Calculated properties

DFT (r2SCAN) run on triiron boride (Fe3B) (Pnma), (010) slab, film thickness 13.0 Å (remark: doubtful) finished: E_vac − EF = 3.6 eV